We ran DD-RSH-CAM on interstitial F in zinc-blende CdS [F-43m] (remark: a lower state may be missing; this method missed its lab check) and found that its transition level above valence band (+1/-1) is 0.86 eV and its transition level below conduction band (+1/-1) is 1.82 eV.

We ran DD-r2SCAN on Cr_Si in α-quartz silica (net spin 1 μB at charge +1 and 2 μB at charge 0) and found that its transition level above valence band (+1/0) is 2.27 eV and its transition level below conduction band (+1/0) is 8.31 eV.

We ran DD-r2SCAN on N_O in IGZO (InGaZnO4) [P2/m, no. 10] (with its cations ordered, in its lowest form at each charge) (remark: not checked against measurements) and found that its transition level above valence band (0/-1) is 2.84 eV, its pressure coefficient of the transition level's height above the valence band (0/-1) is -8 meV/GPa and its pressure coefficient of the transition level's depth below the conduction band (0/-1) is 31 meV/GPa.

When In on As's site in monoclinic As2Se3 [P21/c] (on the 4e site with 3 Se neighbours at a mean 2.42 Å) is calculated with r2SCAN+rVV10 with HSE06 band edges (remark: a charge may not be stable; a lower state may be missing), the transition level above valence band (-1/-2) is 1.80 eV and the transition level below conduction band (-1/-2) is 0.20 eV.

When P on Sn's site in free-standing monolayer 1T-SnS2 is calculated with dielectric-dependent range-separated hybrid r2SCAN (remark: such values missed their lab check), the transition level above valence band (+1/0) is 1.94 eV, the transition level below conduction band (+1/0) is 1.64 eV, the transition level relative to the vacuum level (+1/0) is -6.08 eV, the transition level above valence band (0/-1) is 2.41 eV, the transition level below conduction band (0/-1) is 1.17 eV and the transition level relative to the vacuum level (0/-1) is -5.62 eV.

We ran r2SCAN+rVV10+SOC on the tungsten adatom defect on an unsupported 2H-WSe2 monolayer with 2% in-plane biaxial tensile strain (remark: the same atoms are lower as another defect; such values missed their lab check) and found that its transition level above valence band (-1/-2) is 1.68 eV, its transition level below conduction band (-1/-2) is -0.51 eV and its transition level relative to the vacuum level (-1/-2) is -3.49 eV.

When Ti_i in diamond-cubic germanium [Fd-3m, no. 227] (in its lowest form at each charge) is calculated with DD-r2SCAN, the transition level above valence band (+2/+1) is 0.06 eV, the pressure coefficient of the transition level's height above the valence band (+2/+1) is -18 meV/GPa and the pressure coefficient of the transition level's depth below the conduction band (+2/+1) is 67 meV/GPa.

We ran DD-RSH-CAM on Ru_i in 4H-silicon carbide (remark: a lower state may be missing; less sure for a partly filled d or f shell; this method missed its lab check) and found that its transition level above valence band (+2/+1) is 2.21 eV, its transition level below conduction band (+2/+1) is 1.13 eV, its transition level above valence band (+1/-1) is 2.40 eV, its transition level below conduction band (+1/-1) is 0.94 eV, its transition level above valence band (-1/-2) is 2.59 eV and its transition level below conduction band (-1/-2) is 0.75 eV.

We ran DD-RSH-CAM on Ag on Ga's site in wurtzite GaN [P63mc] (remark: less sure for a partly filled d or f shell) and found that its transition level above valence band (+1/0) is 1.16 eV, its transition level below conduction band (+1/0) is 2.47 eV, its transition level above valence band (0/-1) is 1.61 eV, its transition level below conduction band (0/-1) is 2.03 eV, its transition level above valence band (-1/-2) is 2.18 eV and its transition level below conduction band (-1/-2) is 1.45 eV.

When P_O in sinoite (disilicon dinitride oxide) is calculated with G0W0@r2SCAN + r2SCAN relaxation energies (remark: the host's gap may be too narrow; not converged with the cell's size; not checked against measurements), the transition level above valence band (+1/0) is 1.71 eV and the transition level above valence band (0/-1) is 3.64 eV.

When Ru_In in ordered In0.125Al0.875N [Cm, no. 8] (an ordered alloy) is calculated with r2SCAN with HSE06 band edges (remark: less sure for a partly filled d or f shell; the host's gap may be too narrow), the transition level above valence band (+2/+1) is 1.08 eV, the transition level below conduction band (+2/+1) is 3.45 eV, the transition level above valence band (+1/0) is 2.98 eV, the transition level below conduction band (+1/0) is 1.55 eV, the transition level above valence band (0/-1) is 3.53 eV and the transition level below conduction band (0/-1) is 1.00 eV.

We ran G0W0@r2SCAN + r2SCAN relaxation energies on Hf_Ga in zinc blende gallium arsenide [F-43m, no. 216] (remark: spin-orbit coupling matters here, and is left out; less sure for a partly filled d or f shell; not converged with the cell's size; not checked against measurements) and found that its transition level above valence band (+1/0) is 1.43 eV.

We ran HSE06 (relaxed in HSE06) on interstitial O in non-crystalline Ga-Zn oxide of metal ratio Ga:Zn = 5:1 (at a site where it rests at charge 0 as a peroxide ion, with O bonded to Ga at 1.94 Å, Ga at 2.03 Å, and O bonded to Ga at 1.91 Å, Ga at 2.08 Å) (remark: a learned potential made the glass; not checked against measurements, and a related check on crystals missed; one site in one model) and found that its transition level above valence band (0/-2) is 1.52 eV.

We ran HSE06 + a hydrogenic model with r2SCAN's band mass on Bi_Zn in wurtzite zinc oxide [P63mc, no. 186] (remark: spin-orbit coupling matters here, and is left out; the host's gap may be too narrow) and found that its transition level above valence band (+1/0) is 2.51 eV and its transition level below conduction band (+1/0) is 0.03 eV.

When Ir_i in monoclinic hafnia (in its lowest form at each charge) is calculated with r²SCAN (remark: not checked against measurements), the transition level above valence band (+2/+1) is 1.62 eV, the pressure coefficient of the transition level's height above the valence band (+2/+1) is 12 meV/GPa and the pressure coefficient of the transition level's depth below the conduction band (+2/+1) is -7 meV/GPa.

When Pb_Zn in zinc orthostannate (Zn2SnO4) [P4122, no. 91] (on the 4c site with 4 O neighbours at a mean 1.99 Å) is calculated with r2SCAN with HSE06 band edges (remark: spin-orbit coupling matters here, and is left out; the host's gap may be too narrow), the transition level above valence band (+2/+1) is 1.50 eV, the transition level below conduction band (+2/+1) is 1.77 eV, the transition level above valence band (+1/0) is 1.94 eV and the transition level below conduction band (+1/0) is 1.33 eV.

When Ge_In in bixbyite indium(III) oxide [Ia-3, no. 206] (on the 8a site with 6 O neighbours at a mean 2.18 Å) is calculated with r2SCAN with HSE06 band edges + a hydrogenic model with r2SCAN's band mass (remark: the host's gap may be too narrow; this method missed its lab check), the transition level above valence band (+1/0) is 2.58 eV and the transition level below conduction band (+1/0) is 0.03 eV.

We ran DD-RSH-CAM on Y_Zr in zirconium dioxide (ZrO2) [Pca21, no. 29] (remark: this method missed its lab check) and found that its transition level above valence band (+1/-1) is 1.53 eV and its transition level below conduction band (+1/-1) is 4.93 eV.

When Se-site I in free-standing 1T-PtSe2 single layer is calculated with rev-vdW-DF2 (remark: such values missed their lab check), the transition level above valence band (+1/0) is 0.67 eV, the transition level below conduction band (+1/0) is 0.63 eV, the transition level relative to the vacuum level (+1/0) is -5.19 eV, the transition level above valence band (0/-1) is 1.50 eV, the transition level below conduction band (0/-1) is -0.19 eV and the transition level relative to the vacuum level (0/-1) is -4.36 eV.

When interstitial Cu in cubic Y2O3 [Ia-3] is calculated with DD-RSH-CAM (remark: a lower state may be missing; the carriers may be the host's own; less sure for a partly filled d or f shell; the host's gap may be too wide; this method missed its lab check), the transition level above valence band (+2/+1) is 3.24 eV and the transition level below conduction band (+2/+1) is 3.84 eV.

When B on Al's site next to interstitial N in wurtzite AlN [P63mc] (in its lowest form at each charge) is calculated with DD-r2SCAN (remark: the spin is unsure; not checked against measurements), the transition level above valence band (+1/0) is 2.14 eV, the pressure coefficient of the transition level's height above the valence band (+1/0) is -7 meV/GPa and the pressure coefficient of the transition level's depth below the conduction band (+1/0) is 51 meV/GPa.

We ran rev-vdW-DF2 on S-site Ge in free-standing 1T-HfS2 single layer (remark: a shallow level, mostly set by the cell's size; depends on the cell's size; such values missed their lab check) and found that its transition level above valence band (+2/+1) is 0.65 eV, its transition level below conduction band (+2/+1) is 0.57 eV and its transition level relative to the vacuum level (+2/+1) is -5.87 eV.

We ran r²SCAN on Fe_Ti in anatase titanium dioxide (in its lowest form at each charge) (remark: one charge would lose its carrier to a band; not checked against measurements) and found that its transition level above valence band (-1/-2) is 2.71 eV, its pressure coefficient of the transition level's height above the valence band (-1/-2) is 6 meV/GPa and its pressure coefficient of the transition level's depth below the conduction band (-1/-2) is -9 meV/GPa.

Measurements on InP (F-43m) find a defect level below the conduction band of 0.54 eV (for Ti, donor, Ti4+/Ti3+, DLTS) and a defect level below the conduction band of 0.63 eV (for Ti, donor, substitutional, DLTS). We ran DD-RSH-CAM on Ti on In's site in zinc-blende InP [F-43m] (remark: less sure for a partly filled d or f shell; this method missed its lab check) and found that its transition level above valence band (+1/0) is 0.44 eV and its transition level below conduction band (+1/0) is 1.01 eV.

We ran r2SCAN with HSE06 band edges on As_i in tantalum(V) nitride (Ta3N5) [Cmcm, no. 63] (remark: a lower state may be missing) and found that its transition level above valence band (+3/+1) is 1.67 eV, its transition level below conduction band (+3/+1) is 0.60 eV, its transition level above valence band (+1/-1) is 2.06 eV and its transition level below conduction band (+1/-1) is 0.21 eV.

We ran r²SCAN on Va_O in hafnium silicate (HfSiO4) [I41/amd, no. 141] (net spin 1 μB at charge +1 and 0 μB at charge 0) (remark: one charge is never the lowest (negative U); this method missed its lab check) and found that its transition level above valence band (+1/0) is 2.27 eV and its transition level below conduction band (+1/0) is 3.73 eV.

When Cr_Al in sapphire (aluminum oxide) (net spin 3 μB at charge 0 and 4 μB at charge -1) is calculated with HSE06, the transition level above valence band (0/-1) is 5.94 eV and the transition level below conduction band (0/-1) is 2.18 eV.

When Hf_Mo in 2H-molybdenum diselenide is calculated with G0W0@r2SCAN + r2SCAN+rVV10 relaxation energies (remark: spin-orbit coupling matters here, and is left out; less sure for a partly filled d or f shell; a lower state may be missing; not converged with the cell's size; not checked against measurements), the transition level above valence band (0/-1) is 0.27 eV.

We ran r2SCAN+rVV10+SOC on interstitial Co inside the layer in free-standing monolayer 2H-MoTe2 (remark: such values missed their lab check) and found that its transition level above valence band (+2/+1) is -0.68 eV, its transition level below conduction band (+2/+1) is 1.72 eV, its transition level relative to the vacuum level (+2/+1) is -5.62 eV, its transition level above valence band (+1/0) is 0.04 eV, its transition level below conduction band (+1/0) is 1.00 eV and its transition level relative to the vacuum level (+1/0) is -4.91 eV.

When Pd_Si in beta-silicon nitride [P63/m, no. 176] (net spin 2 μB at charge -2 and 1 μB at charge -3) is calculated with HSE06, the transition level above valence band (-2/-3) is 4.01 eV and the transition level below conduction band (-2/-3) is 1.75 eV.

When interstitial Ru in zinc-blende AlAs [F-43m] is calculated with G0W0@r2SCAN + r2SCAN relaxation energies (remark: a lower state may be missing; less sure for a partly filled d or f shell; not converged with the cell's size; not checked against measurements), the transition level above valence band (+2/+1) is 0.76 eV.

When O on S's site beside O on S's site in the same plane in free-standing monolayer 2H-MoS2 is calculated with dielectric-dependent range-separated hybrid r2SCAN (remark: depends on the cell's size; such values missed their lab check), the transition level above valence band (+1/0) is 0.11 eV, the transition level below conduction band (+1/0) is 2.64 eV and the transition level relative to the vacuum level (+1/0) is -6.55 eV.